r2SCAN run on CuGaRh2Y4 in P4/mmm, tetragonal finished: avg. Bader vol. (Y) = 15.6 Å3, avg. Bader vol. (Rh) = 28.9 Å3, avg. Bader vol. (Cu) = 22.1 Å3, avg. Bader vol. (Ga) = 24.7 Å3
r2SCAN run on Si3Zr5 in I4/mcm, tetragonal finished: avg. Bader vol. (Zr) = 16.2 Å3, avg. Bader vol. (Si) = 23.6 Å3